We ran DFT (r2SCAN) on BaSr4N2Te2 [C2/m] (remark: doubtful) and found that its εs is 16.8.
When PoGa2Se4 [I4/m] is calculated with DFT (PBEsol), the εs is 16.3.
We ran DFT (r2SCAN) on Zr2SiGeO8 [I-4m2] (+2% equibiaxial strain in (110)) and found that its εs is 15.1.
We ran DFT (r2SCAN) on Ba4AsCl5 [Immm] and found that its εs is 9.1.
When CaClBr [P2_1/m] is calculated with DFT (r2SCAN), the εs is 6.8.
We ran DFT (r2SCAN) on SrO3 [Aea2] (at 5 GPa) and found that its εs is 8.2.
We ran DFT (PBEsol) on AgBiW2O8 [I-4] and found that its εs is 28.3.
When NaAgYInI6 [R3] is calculated with DFT (r2SCAN), the εs is 11.9.
When Na4BaSb2 [R-3m] is calculated with DFT (PBEsol) (remark: doubtful), the εs is 21.7.
We ran DFT (r2SCAN) on Be5STe4 [Imm2] and found that its εs is 8.4.
We ran DFT (PBEsol) on GePtS3Se [C2/m] (remark: doubtful) and found that its εs is 15.5.
When Ba4SeTe3 [Cmmm] (-0.8% biaxial strain in the (001) plane) is calculated with DFT (r2SCAN), the εs is 12.0.
We ran DFT (PBEsol) on Zn2PN3 [Cmc21] (-1% uniaxial strain along [100]) and found that its εs is 10.7.
We ran DFT (PBEsol) on SrAlSiN3 [P2_1] and found that its εs is 12.8.
We ran DFT (PBEsol) on LuAgSSe [R-3m] (+1.5% equibiaxial strain in (11-20)) and found that its εs is 22.8.
When Y2ScInN4 [Cmmm] (under 2 GPa) is calculated with DFT (r2SCAN) (remark: doubtful), the εs is 80.0.